Formula & System & Functional & Remark & Result \\
\hline
aqueous cleavage of the Ge-H bond of GeH(GeH3)2-H (a cluster model of germanium) by water (helped by NH3) & 3 further explicit waters, etchant at 1 mol/L, direct path with no adduct & ωB97M-V/SMD//B3LYP-D4 & this method missed its lab check & relative electronic energy of the pre-reactive complex (separated reactants set to zero) -29.5 kJ mol⁻¹; electronic energy of the transition state relative to the separated reactants (Ge-O forms, Ge-H breaks and H transfer) 107.4 kJ/mol; electronic energy of the post-reaction complex with respect to the separated reactants -2.5 kJ mol⁻¹ \\
H$_3$PO$_4$-induced Si–H bond breaking in the silicon model cluster Si(SiH$_3$)$_3$–H in water & 3 further explicit waters, etchant at 1 mol/L, direct path with no adduct & ωB97M-V/SMD//B3LYP-D4 & this method missed its lab check & relative electronic energy of the pre-reactive complex (separated reactants set to zero) -29.4 kJ mol⁻¹; electronic energy of the transition state relative to the separated reactants (Si-O forms, Si-H breaks and 2 H transfers) 78.2 kJ/mol; electronic energy of the post-reaction complex with respect to the separated reactants -53.6 kJ mol⁻¹ \\
solution-phase Si–Br scission by HF (halogen-etched silicon model cluster Si(SiH$_3$)$_3$–Br, water as solvent) & 2 further explicit waters, etchant at 1 mol/L, associative path & ωB97M-V/SMD//B3LYP-D4 & this method missed its lab check & relative electronic energy of the pre-reactive complex (separated reactants set to zero) -23.0 kJ mol⁻¹; electronic energy of the first saddle point (Si–F bond making with H transfer) relative to the separated-reactant asymptote -20.5 kJ mol⁻¹; E$_{el}$(adduct intermediate) − E$_{el}$(separated reactants) -50.0 kJ mol⁻¹; ΔE(TS2, Si–Br cleavage + H transfer) vs. separated reactants -19.8 kJ mol⁻¹; electronic energy of the post-reaction complex with respect to the separated reactants -58.7 kJ mol⁻¹ \\
aqueous cleavage of the Si-O bond of Si(OSiH3)(OH)2-OSiH3 (a cluster model of SiO2) by water (helped by acetic acid) & 3 further explicit waters, etchant at 1 mol/L, associative path & ωB97M-V/SMD//B3LYP-D4 & this method missed its lab check & relative electronic energy of the pre-reactive complex (separated reactants set to zero) -47.4 kJ mol⁻¹; relative electronic energy of TS1 (Si–O bond forming, separated reactants = 0) -13.7 kJ mol⁻¹; electronic energy of the first intermediate (adduct) relative to the separated reactants -21.8 kJ mol⁻¹; TS2 electronic energy (H transfer, vs. free reactants) 9.6 kJ mol⁻¹; electronic energy ΔE of intermediate 2 (adduct) referenced to the free reactants 3.9 kJ mol⁻¹; electronic energy of the third saddle point (H transfer) relative to the separated-reactant limit 7.3 kJ mol⁻¹ \\
cleavage of the Ge-H bond in GeH(GeH$_3$)$_2$-H (Ge cluster model) by aqueous OH⁻ & 1 further explicit water, etchant at 1 mol/L, direct path with no adduct & ωB97M-V/SMD//B3LYP-D4 & this method missed its lab check; with so few waters the separated reactants lie too high, so the etchant seems too reactive & relative electronic energy of the pre-reactive complex (separated reactants set to zero) -15.7 kJ mol⁻¹; electronic energy of the post-cleavage intermediate (new group on the central atom) minus the sum of the electronic energies of the isolated reactants 51.7 kJ mol⁻¹; TS2 electronic energy (H transfer, vs. free reactants) 67.2 kJ mol⁻¹; electronic energy of the post-reaction complex with respect to the separated reactants -1.0 kJ mol⁻¹ \\
Si-N bond scission by aqueous H$_3$PO$_4$ in Si(NH$_2$)$_2$F-NHSiH$_3$ (a model cluster for Si3N4) & no further explicit waters, etchant at 1 mol/L, associative path & ωB97M-V/SMD//B3LYP-D4 & this method missed its lab check & relative electronic energy of the pre-reactive complex (separated reactants set to zero) -67.2 kJ mol⁻¹; relative electronic energy of TS1 (Si–O bond forming, separated reactants = 0) -60.2 kJ mol⁻¹; electronic energy of the first intermediate (adduct) relative to the separated reactants -119.7 kJ mol⁻¹; TS2 electronic energy (H transfer, vs. free reactants) -94.8 kJ mol⁻¹; electronic energy ΔE of intermediate 2 (adduct) referenced to the free reactants -126.5 kJ mol⁻¹; E$_{elec}$(TS3, Si–N cleavage) − ΣE_elec(isolated reactants) -78.1 kJ mol⁻¹ \\
wet-etch reaction in which aqueous NH$_2$O⁻ breaks the Ge-Ge bond of germanium modeled as a Ge(GeH$_3$)(OH)$_2$-GeH$_3$ cluster & 3 further explicit waters, etchant at 1 mol/L, associative path & ωB97M-V/SMD//B3LYP-D4 & this method missed its lab check & relative electronic energy of the pre-reactive complex (separated reactants set to zero) -66.2 kJ mol⁻¹; electronic energy of the first intermediate (adduct) relative to the separated reactants -58.7 kJ mol⁻¹; second-transition-state electronic energy ΔE measured from the isolated reactants (Ge–Ge bond scission) -10.7 kJ mol⁻¹; electronic energy change from the isolated reactants to the second intermediate (bond cleaved, center bearing a new group) -20.9 kJ mol⁻¹; electronic energy of the third saddle point (H transfer) relative to the separated-reactant limit 23.3 kJ mol⁻¹; electronic energy of the post-reaction complex with respect to the separated reactants -59.2 kJ mol⁻¹ \\
Si–O scission (cluster: Si(OSiH$_3$)(CH$_3$)$_2$-OSiH$_3$, model for: low-k OSG, etchant: aq. HF$_2$⁻) & 3 further explicit waters, etchant at 1 mol/L, associative path & ωB97M-V/SMD//B3LYP-D4 & this method missed its lab check & relative electronic energy of the pre-reactive complex (separated reactants set to zero) -31.0 kJ mol⁻¹; relative electronic energy of TS1 (Si–F bond forming, separated reactants = 0) 9.8 kJ mol⁻¹; E$_{el}$(adduct intermediate) − E$_{el}$(separated reactants) -5.7 kJ mol⁻¹; ΔE(TS2, Si–O cleavage + H transfer) vs. separated reactants 0.7 kJ mol⁻¹; electronic energy of the post-reaction complex with respect to the separated reactants -34.8 kJ mol⁻¹ \\
the aqueous oxidation of the Ge-Ge bond of GeH3-GeH3 (a cluster model of germanium) by peracetic acid & 3 further explicit waters, etchant at 1 mol/L, one-step oxidation & ωB97M-V/SMD//B3LYP-D4 & this method missed its lab check & relative electronic energy of the pre-reactive complex (separated reactants set to zero) -27.2 kJ mol⁻¹; electronic energy of the post-reaction complex with respect to the separated reactants -391.3 kJ mol⁻¹ \\
the aqueous cleavage of the Si-O bond of Si(CH3)3-OSiH3 (a cluster model of a low-k organosilicate) by water & 3 further explicit waters, in pure water, direct path with no adduct & ωB97M-V/SMD//B3LYP-D4 & this method missed its lab check & relative electronic energy of the pre-reactive complex (separated reactants set to zero) -22.3 kJ mol⁻¹; electronic energy of the transition state relative to the separated reactants (Si-O forms, Si-O breaks and 4 H transfers) 104.2 kJ/mol; electronic energy of the post-reaction complex with respect to the separated reactants -13.2 kJ mol⁻¹ \\
Si(OH)$_2$F–OSiH$_3$ + H2O (aqueous Si–O cleavage assisted by H$_3$PO$_4$, SiO$_2$ cluster model) & 3 further explicit waters, etchant at 1 mol/L, associative path & ωB97M-V/SMD//B3LYP-D4 & this method missed its lab check & relative electronic energy of the pre-reactive complex (separated reactants set to zero) -47.2 kJ mol⁻¹; relative electronic energy of TS1 (Si–O bond forming, separated reactants = 0) -19.0 kJ mol⁻¹; electronic energy of the first intermediate (adduct) relative to the separated reactants -27.1 kJ mol⁻¹; TS2 electronic energy (H transfer, vs. free reactants) -11.6 kJ mol⁻¹; electronic energy ΔE of intermediate 2 (adduct) referenced to the free reactants -24.0 kJ mol⁻¹; electronic energy of the third saddle point (H transfer) relative to the separated-reactant limit -7.8 kJ mol⁻¹ \\
aqueous-phase scission of the silicon–oxygen bond in Si(OSiH$_3$)$_2$Cl-OSiH$_3$ (a molecular model for SiO$_2$) by HF & 3 further explicit waters, etchant at 1 mol/L, associative path & ωB97M-V/SMD//B3LYP-D4 & this method missed its lab check & relative electronic energy of the pre-reactive complex (separated reactants set to zero) -27.2 kJ mol⁻¹; electronic energy change from the isolated reactants to the first TS (silicon–fluorine bond formation and 2 hydrogen transfers) -17.4 kJ mol⁻¹; electronic energy of the first intermediate (adduct) relative to the separated reactants -41.1 kJ mol⁻¹; TS2 electronic energy (H transfer, vs. free reactants) -22.5 kJ mol⁻¹; E$_{elec}$(TS3, Si–O cleavage) − ΣE_elec(isolated reactants) -17.8 kJ mol⁻¹; electronic energy of the post-reaction complex with respect to the separated reactants -28.3 kJ mol⁻¹ \\
aqueous Si–N bond cleavage in Si(OH)$_3$-NH$_2$ (Si3N4 cluster model) by H2O with the assistance of H$_2$SO$_4$ & 3 further explicit waters, etchant at 1 mol/L, its parts already together, associative path & ωB97M-V/SMD//B3LYP-D4 & this method missed its lab check & relative electronic energy of the pre-reactive complex (separated reactants set to zero) -79.2 kJ mol⁻¹; relative electronic energy of TS1 (Si–O bond forming, separated reactants = 0) -82.0 kJ mol⁻¹; electronic energy of the first intermediate (adduct) relative to the separated reactants -99.0 kJ mol⁻¹; TS2 electronic energy (H transfer, vs. free reactants) -85.8 kJ mol⁻¹; electronic energy ΔE of intermediate 2 (adduct) referenced to the free reactants -94.1 kJ mol⁻¹; E$_{el}$(TS3, Si–N breaking and H transfer) − E$_{el}$(separated reactants) -69.0 kJ mol⁻¹ \\
the aqueous cleavage of the Si-Sn bond of Si(OH)3-SnH3 (a cluster model of SiGeSn) by F⁻ & 3 further explicit waters, etchant at 1 mol/L, associative path & ωB97M-V/SMD//B3LYP-D4 & this method missed its lab check & relative electronic energy of the pre-reactive complex (separated reactants set to zero) -61.0 kJ mol⁻¹; relative electronic energy of TS1 (Si–F bond forming, separated reactants = 0) -46.0 kJ mol⁻¹; electronic energy of the first intermediate (adduct) relative to the separated reactants -62.5 kJ mol⁻¹; electronic energy of the silicon–tin bond cleavage transition state (TS2) referenced to the infinitely separated reactants -59.3 kJ mol⁻¹; electronic energy change from the isolated reactants to the second intermediate (bond cleaved, center bearing a new group) -106.6 kJ mol⁻¹; electronic energy of the third saddle point (H transfer) relative to the separated-reactant limit -55.6 kJ mol⁻¹ \\
aqueous cleavage of the Si-H bond of Si(SiH3)3-H (a cluster model of silicon) by F⁻ with NH4⁺ & 3 further explicit waters, etchant at 1 mol/L, its parts already together, associative path & ωB97M-V/SMD//B3LYP-D4 & this method missed its lab check & relative electronic energy of the pre-reactive complex (separated reactants set to zero) -33.2 kJ mol⁻¹; relative electronic energy of TS1 (Si–F bond forming, separated reactants = 0) 13.1 kJ mol⁻¹; E$_{el}$(adduct intermediate) − E$_{el}$(separated reactants) 2.9 kJ mol⁻¹; electronic energy of the second transition state (Si–H bond breaking with hydrogen transfer) with respect to the isolated reactants 61.5 kJ mol⁻¹; electronic energy of the post-reaction complex with respect to the separated reactants -32.9 kJ mol⁻¹ \\
F⁻-induced Ge–Si bond scission in the SiGe model cluster Ge(SiH$_3$)(OH)$_2$-SiH$_3$ in water & 2 further explicit waters, etchant at 1 mol/L, associative path & ωB97M-V/SMD//B3LYP-D4 & this method missed its lab check & relative electronic energy of the pre-reactive complex (separated reactants set to zero) -51.8 kJ mol⁻¹; relative electronic energy of TS1 (Ge–F bond forming, separated reactants = 0) -34.9 kJ mol⁻¹; electronic energy of the first intermediate (adduct) relative to the separated reactants -42.1 kJ mol⁻¹; electronic energy of the germanium–silicon bond cleavage transition state (TS2) referenced to the infinitely separated reactants 48.9 kJ mol⁻¹; electronic energy change from the isolated reactants to the second intermediate (bond cleaved, center bearing a new group) 48.3 kJ mol⁻¹; electronic energy of the third saddle point (H transfer) relative to the separated-reactant limit 66.0 kJ mol⁻¹ \\
the aqueous cleavage of the Sn-O bond of Sn(OH)3-OZn(OH)(H2O)2 (a cluster model of an oxide of In, Ga, Zn or Sn, such as IGZO or ITO) by H3PO4 & 3 further explicit waters, etchant at 1 mol/L, a path on which the metal first binds the new group & ωB97M-V/SMD//B3LYP-D4 & this method missed its lab check; includes the metal's uptake of water; the metal may hold too few waters; forms with a further bridge, which can be much lower, were left out & relative electronic energy of the pre-reactive complex (separated reactants set to zero) -192.1 kJ mol⁻¹; ΔE$_{el}$(INT1, bond intact, new non-aqua ligand on the metal) vs. separated reactants -222.3 kJ mol⁻¹; TS2 electronic energy (H transfer, vs. free reactants) -189.0 kJ mol⁻¹; E$_{el}$(INT2) − E$_{el}$(separated reactants) with the bond intact and a new non-H2O ligand on the metal -187.8 kJ mol⁻¹; E$_{elec}$(TS3, Sn–O cleavage) − ΣE_elec(isolated reactants) -178.5 kJ mol⁻¹; electronic energy of the post-reaction complex with respect to the separated reactants -189.8 kJ mol⁻¹ \\
Zr–O bond cleavage by H$_3$PO$_4$ in the zirconium silicate cluster model Zr(OH)$_3$-OSi(OH)$_3$ in aqueous solution & 3 further explicit waters, etchant at 1 mol/L, a path on which the metal first binds the new group & ωB97M-V/SMD//B3LYP-D4 & this method missed its lab check; includes the metal's uptake of water; the metal may hold too few waters; forms with a further bridge, which can be much lower, were left out & relative electronic energy of the pre-reactive complex (separated reactants set to zero) -155.5 kJ mol⁻¹; relative electronic energy of TS1 (Zr–O bond forming, separated reactants = 0) -118.1 kJ mol⁻¹; ΔE$_{el}$(INT1, bond intact, new non-aqua ligand on the metal) vs. separated reactants -174.0 kJ mol⁻¹; ΔE(TS2, 2 H transfers) relative to separated reactants -128.4 kJ mol⁻¹; E$_{el}$(INT2) − E$_{el}$(separated reactants) with the bond intact and a new non-H2O ligand on the metal -134.6 kJ mol⁻¹; E$_{elec}$(TS3, Zr–O cleavage) − ΣE_elec(isolated reactants) -123.5 kJ mol⁻¹ \\
aqueous-phase oxidation of In(OH)$_2$(H$_2$O)-AsH$_2$ (a model cluster for InAs) with Br$_2$ at the In-As bond & 3 further explicit waters, etchant at 1 mol/L, multistep oxidation & ωB97M-V/SMD//B3LYP-D4 & this method missed its lab check; includes the metal's uptake of water; the metal may hold too few waters & relative electronic energy of the pre-reactive complex (separated reactants set to zero) -66.3 kJ mol⁻¹; electronic energy of the intermediate relative to the separated reactants (with the bond whole and no new group other than water on the metal after the oxidant has split) -243.7 kJ/mol; electronic energy of the post-reaction complex with respect to the separated reactants -341.5 kJ mol⁻¹ \\
rupture of the Si–O linkage of Si(OH)$_3$-OSi(OH)$_3$ (a molecular model of SiO$_2$) in water on attack by HO$_2$⁻ (whose O–O linkage stays intact) & 3 further explicit waters, etchant at 1 mol/L, associative path & ωB97M-V/SMD//B3LYP-D4 & this method missed its lab check & relative electronic energy of the pre-reactive complex (separated reactants set to zero) -102.8 kJ mol⁻¹; electronic energy of the first saddle point (Si–O bond making with H transfer) relative to the separated-reactant asymptote -60.2 kJ mol⁻¹; E$_{el}$(adduct intermediate) − E$_{el}$(separated reactants) -94.6 kJ mol⁻¹; electronic energy of the silicon–oxygen bond cleavage transition state (TS2) referenced to the infinitely separated reactants -48.5 kJ mol⁻¹; electronic energy of the post-reaction complex with respect to the separated reactants -72.1 kJ mol⁻¹ \\
wet-etch step in which HF$_2$⁻(aq) breaks the Si-Si bond of SiH$_2$(OH)-Si(SiH$_3$)(GeH$_3$)$_2$ (cluster model of SiGe) & 3 further explicit waters, etchant at 1 mol/L, associative path & ωB97M-V/SMD//B3LYP-D4 & this method missed its lab check & relative electronic energy of the pre-reactive complex (separated reactants set to zero) -41.1 kJ mol⁻¹; electronic energy change from the isolated reactants to the first TS (silicon–fluorine bond formation and 2 hydrogen transfers) -9.7 kJ mol⁻¹; electronic energy of the first intermediate (adduct) relative to the separated reactants -42.5 kJ mol⁻¹; second-transition-state electronic energy ΔE measured from the isolated reactants (Si–Si bond scission) -30.9 kJ mol⁻¹; electronic energy change from the isolated reactants to the second intermediate (bond cleaved, center bearing a new group) -46.7 kJ mol⁻¹; electronic energy of the third saddle point (H transfer) relative to the separated-reactant limit -16.5 kJ mol⁻¹ \\
Si–C scission (cluster: Si(OSiH$_3$)$_2$(OH)-CH$_3$, model for: low-k OSG, etchant: aq. HF$_2$⁻) & 3 further explicit waters, etchant at 1 mol/L, associative path & ωB97M-V/SMD//B3LYP-D4 & this method missed its lab check & relative electronic energy of the pre-reactive complex (separated reactants set to zero) -42.6 kJ mol⁻¹; electronic energy of the first saddle point (Si–F bond making with H transfer) relative to the separated-reactant asymptote 19.6 kJ mol⁻¹; E$_{el}$(adduct intermediate) − E$_{el}$(separated reactants) -25.1 kJ mol⁻¹; ΔE(TS2, Si–C cleavage + H transfer) vs. separated reactants 100.7 kJ mol⁻¹; electronic energy of the post-reaction complex with respect to the separated reactants -133.0 kJ mol⁻¹ \\
aqueous cleavage of the Si-O bond of Si(OH)3-OPO(OH)2 (a cluster model of phosphosilicate glass) by HF with H3O⁺ & 3 further explicit waters, etchant at 1 mol/L, its parts already together, associative path & ωB97M-V/SMD//B3LYP-D4 & this method missed its lab check & relative electronic energy of the pre-reactive complex (separated reactants set to zero) -69.4 kJ mol⁻¹; electronic energy change from the isolated reactants to the first TS (silicon–fluorine bond formation and 2 hydrogen transfers) -44.5 kJ mol⁻¹; electronic energy of the first intermediate (adduct) relative to the separated reactants -85.9 kJ mol⁻¹; TS2 electronic energy (H transfer, vs. free reactants) -77.7 kJ mol⁻¹; electronic energy ΔE of intermediate 2 (adduct) referenced to the free reactants -102.0 kJ mol⁻¹; E$_{elec}$(TS3, Si–O cleavage) − ΣE_elec(isolated reactants) -85.4 kJ mol⁻¹ \\
Al–O bond cleavage by HBr in the aluminum silicate cluster model Al(OH)$_2$(H$_2$O)-OSi(OH)$_3$ in aqueous solution & 3 further explicit waters, etchant at 1 mol/L, its parts already together, a path on which the metal first binds the new group & ωB97M-V/SMD//B3LYP-D4 & this method missed its lab check; includes the metal's uptake of water; the metal may hold too few waters; forms with a further bridge, which can be much lower, were left out & relative electronic energy of the pre-reactive complex (separated reactants set to zero) -112.7 kJ mol⁻¹; electronic energy change from the isolated reactants to the first TS (aluminum–bromine bond formation and 3 hydrogen transfers) -46.5 kJ mol⁻¹; electronic energy change from separated reactants to the intermediate in which the metal has gained a ligand other than water and the bond is still intact -58.2 kJ mol⁻¹; electronic energy of the aluminum–oxygen bond cleavage transition state (TS2) referenced to the infinitely separated reactants -48.1 kJ mol⁻¹; electronic energy of the post-reaction complex with respect to the separated reactants -60.6 kJ mol⁻¹ \\